compound	symmetry	case	functional	remark	result
tungsten interstitial in amorphous HfAl2O5	-	charge +3, Fermi level at mid-gap, mean over cells' lowest sites	r2SCAN+rVV10 on r2SCAN geometries	not checked against measurements; a learned potential made the glass	solution energy (against bulk W) 2.55 eV; solution energy (against a free W atom) -5.81 eV
cobalt interstitial in amorphous Al2SiO5	-	charge +2, Fermi level at mid-gap, mean over cells' lowest sites	HSE06 on r2SCAN geometries	not checked against measurements; a learned potential made the glass	solution energy (against a free Co atom) -3.22 eV
WC (tungsten monocarbide)	P-6m2, hexagonal	Ge-on-C substitution (GeC), rich limits set by the pure elements or spontaneous vacancies, ignoring other compounds	r²SCAN	not checked against measurements	solution energy (W-rich, Ge from bulk Ge) 4.38 eV; solution energy (C-rich, Ge from bulk Ge) 4.84 eV
CoAl (cobalt monoaluminide)	Pm-3m, cubic	V_Co–Ar complex, Ar next to 8 Al and 6 Co, including the vacancy's formation, Ar taken from Ar gas, removed Co referred to the pure element	PBEsol on rescaled r2SCAN geometries	not checked against measurements; run without spin, though r2SCAN would give the crystal moments	solution energy (without zero-point energy) 8.74 eV; solution energy (with zero-point energy from r2SCAN) 8.78 eV
ZrN (zirconium mononitride)	Fm-3m, cubic	Be-on-N substitution (BeN), rich limits set by the pure elements or spontaneous vacancies, ignoring other compounds	RPBE on r2SCAN geometries	not checked against measurements	solution energy (Zr-rich, Be from bulk Be) 1.45 eV; solution energy (N-rich, Be from bulk Be) 3.42 eV
RuSi (ruthenium monosilicide)	Pm-3m, cubic	Os-on-Ru substitution (OsRu)	PBEsol on r2SCAN geometries	not checked against measurements	solution energy (against bulk Os and bulk Ru) 0.62 eV
VN (vanadium mononitride)	P-6m2, hexagonal	Bi-on-N substitution (Bi_N)	optB86b-vdW on r2SCAN geometries	not checked against measurements	solution energy (against bulk Bi and N2) 13.96 eV
TaSi2 (tantalum disilicide)	P6_222, hexagonal	vanadium-on-Ta substitution, rich limits set by the pure elements or spontaneous vacancies, ignoring other compounds	RPBE on r2SCAN geometries	not checked against measurements	solution energy (Ta-rich, V from bulk V) 0.17 eV; solution energy (Si-rich, V from bulk V) -1.16 eV